Simulation summary

Compound, Symmetry, System, Functional, Result
Hf1 Pt1 S2 Se2, Pm, "uniaxial strain ∥ [010]: -3%, transverse dimensions constant", HSE06@PBE, theoretical band gap 0.79 eV
Cd2 F6 Hg1, P3̄m1, -3% isotropic strain within the (0001) plane, MACE-MPA-0 (machine-learned potential), "energy relative to the unstrained cell 4.704 meV/atom; mean in-plane stress, positive in tension -1.640 GPa"
As4 In5 P1, I4̄, "uniaxial strain ∥ [100]: -3%, transverse dimensions constant", DFT (LDA), "energy relative to the unstrained cell 7.666 meV/atom; uniaxial stress, positive in tension -2.948 GPa"
4H-Ge, -, -4.5% isotropic strain within the (0001) plane, Tersoff (force field), lowest optical phonon at the zone centre (negative if imaginary) 81.13 cm⁻¹
As1 Ga3 P2, I4̄m2, -, MACE-MPA-0 (machine-learned potential), formation energy -0.40 eV per atom
MoS2, -, "sheet, -2% uniaxial strain along a shortest lattice vector", DFT-HSE06, electron affinity 4.05 eV
C1 Mo5 N7 Ti3, Cm, -, PW91, density of states within about 0.4 eV of the Fermi level 0.404 states/eV per atom
Li2NaBi, Fm-3m, -, DFT (LDA), density 5.194 g/cm³; mean distance to the nearest neighbour 2.944 Å; lattice constant a 6.800 Å; mean distance from the Na site to its 8 nearest neighbours 2.944 Å